{"compound": "the reaction SiBr2Cl* → SiBr2* + Cl* on Si-terminated Mo5Si3(110)", "method": "rev-vdW-DF2", "remark": "not checked against measurements", "surface reaction energy ΔE, each adsorbate in its own cell [eV]": -0.87}
{"compound": "reaction SiF2I(a) → SiFI(a) + F(a) on RhSi(011) in the MnP structure with Si termination (axes b < a < c)", "method": "optB88-vdW//rev-vdW-DF2", "remark": "not checked against measurements", "surface reaction energy ΔE, each adsorbate in its own cell [eV]": -0.37}